DFT results

r2SCAN+rVV10 run on As dangling bond with one As, one Ga and one In back-bond near the Al2O3/As-terminated In0.5Ga0.5As(001) interface, 1.3 Å into the In0.5Ga0.5As from interface 1, the upper As-terminated (001) face of In0.5Ga0.5As against Al2O3, total charge 0, reaction: As-H + HF → As-F + H2 (remark: one path at one site in one model; an end point may not be fully relaxed; not checked against measurements) finished: energy of the final state with respect to the neutral passivated site alone and a free HF molecule = -0.04 eV, ΔE(∞), reactants and products each at infinite separation = -0.32 eV